Calculated properties

Crystal; Symmetry; System; Theory; Isotropic ¹³C hyperfine coupling a [MHz]; Axial ¹³C hyperfine coupling b (A∥ = a + 2b) [MHz]; Net spin on the atom (in its Voronoi cell) [electrons]
4H-SiC; P63mc; Y on Si's site, 4H polytype, charge 0, spin 1/2, on the quasi-cubic site of Si, about Cs symmetry, nucleus: C with 3 Si at 1.81 to 1.83 Å and 1 Y at 2.20 Å, 3.77 Å from the atom with the most spin, mean of 2 alike; DD-PBE0 on HSE06 geometries; 2.90; 4.91; 0.049